DFT results

[DFT-r2SCAN] CuCo₂Ge₂ in P2/c: lattice constant a = 3.829 Å, lattice constant b = 6.628 Å, lattice constant c = 4.958 Å
[DFT (LDA)] M-type LuTaO4 in C2/c, As substituting for Ta, 1 in 4 (remark: doubtful: it includes the strain energy of another functional's geometry): substitution energy = 5.71 eV
[PET-OMat-S (machine-learned potential)] LiNbO3-type LiReO₃(112̄0) slab, film 5.1 angstroms in thickness: surface energy = 1.02 J/m²
[DFT (LDA)] TaPt₂SSe₅ in Cm: density of states within about 0.2 eV of the Fermi level = 0.428 states/eV per atom